First-principles data

Crystal; Case; Functional; Remark; Thermochemical threshold energy at 0 K [eV]
gas-phase dissociative ionization e⁻ + V(OiPr)2 → V(OiPr) + OiPr⁺ (rearranged) + 2 e⁻; -; ωB97M-V//ωB97X-D3(BJ); not checked against measurements; 10.37
gas-phase ionizing electron–CH2(SiCl3)2 collision yielding H + SiCl3CHSiCl3⁺ + 2e with the ion in a rearranged structure; parent molecule: bis(trichlorosilyl)methane; CCSD(T)//ωB97X-D3(BJ); not checked against measurements; 13.02
gas-phase dissociative electron attachment e⁻ + TiCp(OMe)3 → TiCp(OMe)2 + OCH3⁻; -; B2GP-PLYP-D3(BJ)//ωB97X-D3(BJ); not checked against measurements; 2.25
reaction WF3Cl3(g) + e⁻ → WF3Cl2⁺(g) + Cl(g) + 2e⁻; -; r²SCAN-D4//ωB97X-D3(BJ); not checked against measurements; 11.47